DFT results

Q: What does r2SCAN meta-GGA give for TiV5Pd3 (Fmm2, orthorhombic)?
A: The volume is 14.3 Å³/atom.

Task: estimate the DFT (PBEsol) result for a substitutional N impurity at the O site (N_{O}) (3-fold site) in Mn5O8 (R-3m, rhombohedral) (1 in 16).
Answer: lattice constant a 5.683 Å, lattice constant c 14.39 Å, mean distance from the doped site to its 3 nearest neighbours 1.872 Å and change in volume per atom 0.767 %

Task: estimate the HSE06 hybrid DFT result for a neutral Pt-on-Ge antisite defect (Pt_{Ge}) (site 3 of 3) in Ca2Pt3AlGe4 (P-4m2, tetragonal) (30-atom cell).
Answer: density of states within about 0.4 eV of the Fermi level 0.354 states/eV per atom

Task: estimate the optB88-vdW result for Ta16V2N9 (C2/m) (close pair).
Answer: density of states within about 0.4 eV of the Fermi level 0.431 states/eV per atom

Q: What does DFT (PBEsol) give for a neutral Zn vacancy in YZnGa2 (P4/mmm) (32-atom cell, from the pure elements)?
A: The formation energy is 1.15 eV.

Q: What does HISS give for a neutral Y-on-Sn antisite defect (Y_{Sn}) in La2YSn (P4/mmm, tetragonal) (32-atom cell)?
A: The density of states within about 0.4 eV of the Fermi level is 0.936 states/eV per atom.

Q: What does r2SCAN+SOC give for Au substituting for Zn in Zr5ZnSn3 (P63/mcm) (1 in 4) (remark: doubtful: it includes the strain energy of another functional's geometry)?
A: The substitution energy is -0.15 eV.

Task: estimate the DFT (PBEsol) result for Mg3RuPd2Sn3 (P-62m).
Answer: bulk modulus 101 GPa

Q: What does HSE06 hybrid DFT give for MgAg2SiSSe3(010) surface (Cm, monoclinic) (12.2 Å film)?
A: The surface energy is 0.39 J/m2.

Q: What does DFT (PBEsol) give for GaTaO4 (C2/m)?
A: The volume is 12.5 Å³/atom.

Q: What does WC give for SrHOBr(11-20) surface (P6_3mc, hexagonal) (8.3 Å film)?
A: The surface energy is 0.49 J/m2.

Q: What does HISS+SOC give for a (100)-oriented slab of CsHSe (about 10 Å thick (on the ordered crystal's own axes), with Na for the outermost Cs)?
A: The theoretical smallest direct gap is 3.824 eV.